DFT results

Formula	Space group	System	Theory	Calculated band-gap energy [eV]
ordered Sn0.75Si0.25O2	Cmmm	+2% uniaxial strain parallel to [001]	HSE06@PBE	2.59